An N atom (bonded to 3 C; one of 2 alike) of intact adsorbed 1,3-dimethylimidazol-2-ylidene on dried amorphous SiO2, with strained, exposed Si and 1.4 free OH per nm² (coverage 0.69 per nm²) was studied in HSE06 ΔSCF on r²SCAN+rVV10 geometries (remark: its lab check passed, but had no case like this; one small patch, and a learned potential made the glass; the surface is metastable, as it has a lower form), where its BE(N 1s) relative to E_vac of the surface prior to adsorption (single-line experimental calibration) equals 407.58 eV.
Within PBEsol ΔSCF on r²SCAN+rVV10 geometries, an N atom (bonded to 2 C and Si; accepting an H bond from O) of intact adsorbed SiMe2(NMe2)2 on non-crystalline Al2O3 carrying 7.2 OH per nm² of surface (adsorbate coverage of 0.90 per nm²) (remark: its lab check passed, but had no case like this; one small patch, and a learned potential made the glass; the surface is metastable, as it has a lower form) is found to have a BE(N 1s) relative to E_vac of the surface prior to adsorption (single-line experimental calibration) of 404.70 eV.
An N atom (bonded to 2 C and Hf, and to Hf of the surface; one of 2 alike) of intact adsorbed Hf(NMe2)4 on hydroxylated (-111) face of monoclinic-phase HfO2 bearing 2.3 terminal and 2.3 bridging OH groups per square nanometer (adsorbate coverage of 0.76 per nm²) was studied in r²SCAN ΔSCF on r²SCAN+rVV10 geometries (remark: its lab check passed, but had no case like this; at best metastable, as a reacted form is lower), where its BE(N 1s) relative to E_vac of the surface prior to adsorption (single-line experimental calibration) equals 402.76 eV.
Within PBEsol ΔSCF on r²SCAN+rVV10 geometries, an N atom (in H6HfN3; bonded to 2 H and Hf; accepting an H bond from N; one of 3 alike) of the adsorbed product of the step N-HfCl(NH2)2* + NH3 → N-Hf(NH2)3* + HCl (earlier: HfCl4 binds at N-H and loses Cl as HCl, then NH3 replaces the grafted group's Cl with NH2, releasing HCl (twice)) on β-Si3N4(0001) with 6.0 NH2 and 6.0 NH per nm² (coverage 0.67 per nm²) (remark: its lab check passed, but had no case like this; the product may have lower forms) is found to have a BE(N 1s) relative to E_vac of the surface prior to adsorption (single-line experimental calibration) of 401.26 eV and a nitrogen 1s core-electron binding energy shift (ΔCEBE) from the same level in the substrate of 0.70 eV.
A surface N atom (bonded to 2 H and Al, and to Al of the adsorbate; donating 2 H bonds to N; level with the adsorbate-free surface's top heavy atom) beside the adsorbed product of the step N-H* + AlEt3 → N-AlEt2* + C2H6 on AlN(10-10) with coadsorbed NH2 and H, one on each first-layer Al and N atom, respectively (adsorbate coverage of 1.08 per nm²) was studied in r²SCAN ΔSCF on r²SCAN+rVV10 geometries (remark: its lab check passed, but had no case like this; the product may have lower forms), where its BE(N 1s) relative to E_vac of the surface prior to adsorption (single-line experimental calibration) equals 402.59 eV, its nitrogen 1s core-electron binding energy shift (ΔCEBE) from the same level in the substrate equals 1.73 eV, its initial-state contribution to the N 1s core-level shift relative to the substrate peak equals 0.73 eV and its final-state (screening) contribution to the N 1s binding energy shift from the substrate line equals 1.00 eV.
Within r²SCAN ΔSCF on r²SCAN+rVV10 geometries, a surface N atom (bonded to 4 Ga; 2.3 Å below the surface's top heavy atom; one of 7 alike) of GaN(0001) surface with three F atoms per four surface Ga atoms (remark: its lab check passed, but had no case like this; the slab has an unscreened polarization field) is found to have a N 1s BE (vs. E_vac, one-point calibration to experiment) of 404.20 eV and a final-state (screening) contribution to the N 1s binding energy shift from the substrate line of -0.02 eV.
An N atom (bonded to H, C and N; donating an H bond to O) of intact adsorbed 1,2,4-triazole on (2×2)-O/Ru(0001) (0.25 ML, hcp hollow) (adsorbate coverage of 0.99 per nm²) was studied in PBEsol ΔSCF on r²SCAN+rVV10 geometries (remark: its lab check passed, but had no case like this), where its N 1s core-level binding energy (CLBE, Fermi-level reference, aligned to one measured peak) equals 400.81 eV.
Within r²SCAN ΔSCF on r²SCAN+rVV10 geometries, a surface N atom (bonded to 5 Ti, and to Al of the adsorbate; 0.1 Å above the adsorbate-free surface's top heavy atom) beside intact adsorbed AlEt3 on clean (100) surface of TiN (adsorbate coverage of 0.86 per nm²) (remark: its lab check passed, but had no case like this) is found to have a N 1s core-level binding energy (CLBE, Fermi-level reference, aligned to one measured peak) of 397.18 eV, a nitrogen 1s core-electron binding energy shift (ΔCEBE) from the same level in the substrate of -0.04 eV, an initial-state contribution to the N 1s core-level shift relative to the substrate peak of -0.14 eV and a final-state (screening) contribution to the N 1s binding energy shift from the substrate line of 0.10 eV.